DFT results

At the scalar-relativistic PBE0 level, an isolated pair of neutral Sb and Os atoms (lowest electronic state found, relative to the separate atoms) (remark: not checked against measurements) shows an interaction energy at a separation of 0.9 Å of 479.0 eV and an interaction energy at a separation of 1 Å of 303.7 eV.